Simulation summary

Compound	Symmetry	System	Functional	avg. 1NN radial relaxation around the defect (+ outward, − inward) [angstrom]	Maximum atomic displacement in the host lattice [angstrom]
Rh$_7$Ni	Fm$\bar{3}$m, cubic	neutral missing Ni atom (VNi), calculated in a cell of 32 atoms	r²SCAN	-0.013	0.013